Computed values

Crystal, Space group, Case, Theory, Remark, Result
V_O defect in the interface region of SiO2 on Si(111), -, "a-SiO2 side, 2.5 Å from interface 2, site with 2 Si nearest neighbors", hybrid DFT (HSE06), one site in one model, "net spin polarization N↑ − N↓ in charge state +1 1 μ_B; minimum Si–Si distance across the vacancy (q = +1) 3.69 Å; largest Hirshfeld atomic magnetic moment, on Si, in charge state +1 0.64 μ_B"
densified vitreous SiO2, -, "one CH4 molecule, static structure, most stable location in one simulation box, center-to-nearest-atom distance in undisturbed glass: 2.97 Å, shortest contact: H···O 2.52 Å", r2SCAN+rVV10, the glass is a bond-switching model, "harmonic vibrational frequency of the guest's highest mode with the glass atoms frozen 3200 cm⁻¹; rigid-host harmonic frequency ω of guest mode 2 (in descending order of frequency) 3160 cm⁻¹; ω_harm of the guest (3rd highest mode, fixed host) 3150 cm⁻¹; 4th highest guest harmonic frequency in the frozen-host approximation 3040 cm⁻¹; 5th highest guest harmonic frequency in the frozen-host approximation 1540 cm⁻¹; 6th highest guest harmonic frequency in the frozen-host approximation 1530 cm⁻¹"
Ca3Al2Si2, Immm, "r2SCAN-relaxed structure, a < b < c", HSE06 + Boltzmann transport with a constant mean free path, not checked against measurements, "relative resistivity change in a transverse magnetic field (orbital effect, averaged over three axes, B times mean free path of 100 T nm) 0.64 %; relative resistivity change in a transverse magnetic field (orbital effect, averaged over three axes, B times mean free path of 1000 T nm) 28 %; three-axis-averaged longitudinal orbital magnetoresistance at Bλ = 100 T·nm 0.40 %; three-axis-averaged longitudinal orbital magnetoresistance at Bλ = 1000 T·nm 13 %"
Si, -, "Fe substitutional (FeSi), charge +1, spin 3/2, about Cs symmetry, nucleus: Si with 4 Si at 2.36 to 2.37 Å, 5.98 Å from the atom with the most spin, mean of 2 alike", PBEsol on HSE06 geometries, not fully relaxed; another electronic state than HSE06's; may be spin-contaminated; not a gapped ground state in this method; sensitive to the k-mesh, atomic spin population (Voronoi partitioning) -0.004 electrons
ScF3(100) surface at its five-coordinated site, -, "reaction Sc(Me2amd)2* + F* → Sc vacancy + ScF(Me2amd)2(g) (Me2amd = N,N'-dimethylacetamidinate) at a top Sc atom (originally bonded to 5 F), 1.62 nm² surface cell", HSE06-D3(BJ)//r2SCAN+rVV10, not checked against measurements; a state may be metastable; crowded by its periodic images; the vacancy's form may be peculiar to r2SCAN+rVV10, E_des of the etch product 4.90 eV
ZrMoSi, Pnma, "r2SCAN structure, axes b < a < c", DFT-PBEsol, -, "ballistic-limit conductance per cross-sectional area, current crossing the (001) plane 0.370 ×10¹⁵ S/m²; ballistic-limit conductance per cross-sectional area, current crossing the (100) plane 0.416 ×10¹⁵ S/m²; ballistic-limit conductance per cross-sectional area, current crossing the (010) plane 0.335 ×10¹⁵ S/m²; ballistic-limit conductance per cross-sectional area, current crossing the (110) plane 0.350 ×10¹⁵ S/m²; ballistic-limit conductance per cross-sectional area, current crossing the (101) plane 0.396 ×10¹⁵ S/m²; ballistic-limit conductance per cross-sectional area, current crossing the (011) plane 0.333 ×10¹⁵ S/m²"
2-cation-layer brookite TiO2(001) slab in vacuum, -, "hkl relative to a 9.2 Å × 5.4 Å × 5.1 Å cell, unpassivated", PBEsol on r2SCAN+rVV10 geometries, not checked against measurements; these methods wrongly put other TiO2 phases below rutile, excess energy of the underlying bulk polymorph over bulk rutile (P42/mnm) -41.9 meV per cation
surface dissociation step CH3NH* + * → CH2NH* + H* on Al/Ni-terminated NiAl(110), -, -, rev-vdW-DF2, this method missed its lab check, activation energy (E_a) relative to the adsorbed reactant state 1.04 eV